Calculated properties

formula	symmetry	system	theory	remark	result
HfSiO4	I41/amd	P on Si's site next to Ti on Hf's site, charge -1, spin 1, about Cs symmetry	r2SCAN on HSE06 geometries	-	net spin on all the Hf atoms 0.06 electrons; net spin on all the O atoms 0.22 electrons; net spin on all the P atoms 0.00 electrons; net spin on all the Si atoms 0.02 electrons; net spin on all the Ti atoms 1.69 electrons
HfO₂	Pca2₁	Ti replacing Hf, Q = -2, S = 1, ~C1	DD-PBE0 on HSE06 geometries	the electron may be partly the host's own	net spin on all the Hf atoms 0.10 electrons; net spin on all the O atoms 0.26 electrons; net spin on all the Ti atoms 1.64 electrons
HfZrO4	Pc	W on Hf's site, polar orthorhombic phase, Hf and Zr in alternate (001) planes, charge -1, spin 3/2, about C1 symmetry	DD-PBE0 on HSE06 geometries	-	net spin on all the Hf atoms 0.04 electrons; net spin on all the O atoms 0.63 electrons; net spin on all the W atoms 2.17 electrons; net spin on all the Zr atoms 0.15 electrons